BaAl₂O₄(0001) (P6₃22) on TiS₂(0001) (P3̄m1)
functional: r2SCAN+rVV10
interface separation energy: 0.415 J/m²
minimum interfacial distance: 2.70 Å
interface dipole potential: 0.156 eV

R3m MoS2(0001) on P63/mmc YCuO2(11-20)
functional: r2SCAN+rVV10
interface separation energy: 0.497 J/m²
minimum interfacial distance: 2.93 Å
interface dipole potential: 0.598 eV

ZrB₁₂(110) (Fm3̄m) on MgO(100) (Fm3̄m)
functional: r2SCAN+rVV10
remark: this method failed a lab check: work of separation
interface separation energy: 1.06 J/m²

film of Pt(001) on GeO₂(110) (rutile type)
functional: r2SCAN+rVV10
remark: this method failed a lab check: a work of adhesion's change between two substrates
work of interfacial separation per unit area: 1.36 J/m²
W_ad (capped at 2γ_metal): 1.36 J/m²
wetting angle: 117 °